Calculated properties

Ti-doped polar orthorhombic HfO2 (Pca2₁) with Ti on 12.5% of cation sites, 0% biaxially strained (001) film, disorder represented by a single Hf28Ti4O64 SQS, concerted polarization flip, polar and spacer layers exchanging roles
functional: LDA
remark: the same calculation in r2SCAN+rVV10 missed its lab check; real films switch at far lower fields
intrinsic coercive field for forward switching, from the steepest slope of the energy path: 22.5 MV/cm
Ec,int from the path's maximum slope, backward direction: 22.8 MV/cm

a-Ta2O5 (4.7 OH/nm²), N atom (in C8H26HfN4; bonded to 2 C and Hf; one of 2 alike) of reacted Hf(NMe2)4 (turned into C8H26HfN4 (with H2 from the slab, on O)), adsorbed at an areal density of 0.79/nm²
functional: PBEsol ΔSCF on r2SCAN+rVV10 geometries
remark: not checked against measurements; one small patch, and a learned potential made the glass; the surface is metastable, as it has a lower form; other products may be lower
shift of the nitrogen 1s binding energy from that of nitrogen bonded to 2 C and one Hf in tetrakis(dimethylamino)hafnium vapour: -0.28 eV

o-hafnium(IV) oxide in Pca2_1, no. 29, W on the Hf site, total magnetic moment 0 μB for q = -4 and 1 μB for q = -5
functional: DD-r2SCAN + one-dimensional multiphonon theory with HSE06 coupling
remark: one charge is never the lowest (negative U); an unsure charge correction; the repulsion is overstated; such values missed their lab check badly, and real capture can be far faster
electron capture cross-section σn at 300 K via direct multiphonon emission, defect charge q = -4 before capture: 9.2e-22 cm²

SiC in P63mc, P on C's site at the threading edge (a-type) dislocation, 4H polytype, Burgers vector 1/3⟨11-20⟩, line along [0001], glide plane (1-100), lowest core structure found, one defect per 10.1 Å of line
functional: dielectric-dependent r2SCAN hybrid on r2SCAN geometries
remark: the same calculation in r2SCAN missed its lab check in Si; may not be converged with the cell's size; a better reconstructed core would probably bind less
binding energy to the dislocation (positive = attractive) for a mid-gap Fermi level, charge state 0 at the core and +1 in the bulk: 3.91 eV